Computed values

rhombohedral ordered AlSe0.5S0.5 in #160 by PBEsol+D3 -> cell volume per atom 22.7 A^3/atom
CsKBi3 in Fmmm by PBEsol -> cell volume per atom 42.7 A^3/atom
cubic Ba6TiO8 in #225 by rigid-ion Morse (force field) -> cell volume per atom 20.5 A^3/atom
cubic perovskite TlNiF3 by HSE06 -> cell volume per atom 14.0 A^3/atom